First-principles data

We ran RPBE on rescaled PBEsol geometries on decohesion at a (0001) layer of tin atoms substituting for cobalt in Co (No. 194) (Γ_Sn = 4.78 nm⁻² (1 per 4 primitive 2D cells), cell charge q = 0, cleaved between atomic planes spaced by 1.98 Å) (remark: not checked against measurements) and found that its change in rigid work of separation per Sn atom relative to the pure crystal is -1.32 eV, its ideal cleavage strength (rigid separation, estimated at the opening where the PBEsol stress peaks) is 22.7 GPa and its estimated change in peak cohesive stress (σ_max − σ_max,pure)/σ_max,pure at the PBEsol peak-traction opening is -21.4 %.
When decohesion at a (110) layer of tin atoms substituting for iron in Fe (No. 229) (Γ_Sn = 4.55 nm⁻² (1 per 4 primitive 2D cells), cell charge q = 0, cleaved between atomic planes spaced by 1.97 Å) is calculated with DFT (PBEsol) (remark: not checked against measurements), the change in rigid work of separation per Sn atom relative to the pure crystal is -1.62 eV, the maximum traction under rigid separation is 33.3 GPa and the relative change in maximum cleavage stress compared with the pristine crystal is -17.6 %.
When decohesion at a (111) layer of tin atoms substituting for copper in Cu (No. 225) (Γ_Sn = 4.52 nm⁻² (1 per 4 primitive 2D cells), cell charge q = 0, cleaved between atomic planes spaced by 2.06 Å) is calculated with r2SCAN meta-GGA (remark: not checked against measurements), the change in rigid work of separation per Sn atom relative to the pure crystal is -1.22 eV, the maximum traction under rigid separation is 16.5 GPa and the relative change in maximum cleavage stress compared with the pristine crystal is -25.7 %.